When a (110) slab of S3SnTeW [#44] (10.5-Å-thick slab) is calculated with vdW-DF2 (remark: doubtful: it includes the strain energy of another functional's geometry), the γ_surf is 0.23 J m⁻².
When inverse trirutile Cr2O6W is calculated with PBEsol (remark: not the ground state), the electronic density of states near the Fermi level (within about 0.4 eV) is 0.222 states/eV per atom, the spin polarization near EF is 67.19 % and the maximum atom-resolved spin moment is 2.416 μ_B. Experimentally, it has an ordered moment of 2.14 μB (for Cr, 4.2 K).
We ran PBEsol on Va_Ge^× in ordered Ti5Ge1.5Si1.5 [#189] (supercell size: 32 atoms, reference: pure elements) and found that its formation energy E_f is 4.12 eV.
We ran HISS on a (10-11) slab of CF2N2Sr2 [#164] (9.6-Å-thick slab) and found that its theoretical direct band gap is 4.990 eV.
We ran BEEF-vdW on a (010) slab of Cu2SeSiTe2 [#36] (3.5-Å-thick slab) and found that its theoretical electronic band gap is 1.14 eV.
When a (11-20) slab of Cl6CrRbV [#149] (9.3-Å-thick slab) is calculated with HSE06, the ionization energy is 6.04 eV.
When a (100) slab of Ir3Ti4V [#139] (4.3-Å-thick slab) is calculated with r²SCAN, the theoretical electronic band gap is 0.00 eV.
When Fe2Mn2Ni3Pd [#123] is calculated with PET-OMat-S (machine-learned potential) (remark: without LO-TO splitting), the highest phonon wavenumber at q = 0 (without LO–TO splitting) is 255 1/cm.
When F substituting for O (3-fold site) in SrCu2O3 [Cmmm] (16.7% F) is calculated with LDA, the electronic density of states near the Fermi level (within about 0.4 eV) is 0.320 states/eV per atom.
We ran HSE06 on HfTe8TiWZr [#5] (remark: doubtful: it includes the strain energy of another functional's geometry) and found that its formation energy from the elements is -0.64 eV per atom.
When IrRu2Sc3 [#123] is calculated with HSE06 (remark: doubtful: it includes the strain energy of another functional's geometry), the formation energy from the elements is -0.91 eV per atom.
We ran HSEsol on Zr2PbO2 [I4/mmm] and found that its electronic density of states near the Fermi level (within about 0.4 eV) is 0.355 states/eV per atom, its elastic constant C11 is 177.7 GPa, its elastic constant C12 is 195.3 GPa, its elastic constant C13 is 85.41 GPa, its elastic constant C33 is 234.4 GPa and its elastic constant C44 is 65.53 GPa.